r²SCAN ΔSCF on HSE06 geometries predicts that a Si atom (bonded to 2 O at 1.61 to 1.62 Å and 2 Si at 2.42 to 2.45 Å; 0.6 Å from the defect's centre; 1.3 Å into the Si from the interface) at a regular Si-Si bond with added Cl (charge -1; 1.1 Å into the Si from the interface) in a stack of SiO₂/Si(001) (model 2) (remark: atoms' shifts narrowly missed their lab check; one small model of the interface; the passivant doesn't stay bonded at the defect; the frozen core made Si's shifts 12% too large in test molecules) has a ΔEB(Si 2p) relative to the same atom in the defect-free system of -0.40 eV.